formula  case  method  remark  removal energy of the most easily removed site found, with surface species providing any ligands [eV]
hydroxylated wurtzite ZnO(0001) with 5.6 bridging OH per nm², after adsorbing 7.4 HCl per nm²  removal of one surface atom as H2O(g), 1.08 nm² cell  rev-vdW-DF2//r2SCAN+rVV10  not checked against measurements; a rebuilt layer, which a real surface needn't reach; an upper bound; the polar slab has an unscreened field  1.05